Simulation summary

formula; symmetry; theory; remark; magnetic moment [μB/atom]
NaBaGe; Cmcm, #63; r2SCAN; -; 0.00
Rb₂HgGeTe₄; I-42m, #121; r2SCAN+rVV10; -; 0.00
Sr₁₆RuSi₇O₃₂; P1, #1; r2SCAN0; -; 0.04
NdMnIrSi2; P4/nmm; r2SCAN; 4f moments left out; 0.00
LiGdZn₂Ge₂; P6₃/mmc, #194; r2SCAN; the magnetic order is undecided; 0.00
CuInMo₂O₈; C2/c, #15; r2SCAN; -; 0.00
Zr₃Ti₂Ga₃; P6₃/mcm, #193; r2SCAN+rVV10; the magnetic order is undecided; 0.22
CeZr₁₁O₂₄; Cm, #8; r2SCAN; -; 0.00
YGa3S6; R-3; r2SCAN; -; 0.00
TlLa₇Nb₂₄O₇₂; Cm, #8; r2SCAN; -; 0.00
CrSn(PO₄)₂; P2₁/m, #11; r2SCAN+U; -; 0.00
Fe₇Ni₂; P-3m1, #164; r2SCAN; -; 2.37
TbZrSb; I4/mmm, #139; r2SCAN+rVV10; 4f moments left out; 0.00
LaAgAl₂; R-3m, #166; r2SCAN; -; 0.00
SmCrB₄; Pbam, #55; r2SCAN+rVV10; 4f moments left out; 0.00
HfZn₂Al; P4/mmm, #123; PBEsol; -; 0.00
Mg2SnGeN4; Pmn21; r2SCAN; -; 0.00
Sc₃IrO₆; R-3, #148; HSE06; -; 0.00
BaCa2Ga2Al3; P63/mmc; r2SCAN+rVV10; -; 0.00
ordered SrZr₀.₇₅Ti₀.₂₅O₃; P-1, #2; HSE06; -; 0.00
Ga₂SeS₂; I4₁md, #109; r2SCAN+rVV10; -; 0.00
ZrNbB₂; Amm2, #38; r2SCAN+rVV10; -; 0.00
Li10Zn4O9; P42/nmc; r2SCAN; -; 0.00
Ag₃SnTe₃; R-3, #148; r2SCAN+rVV10; -; 0.00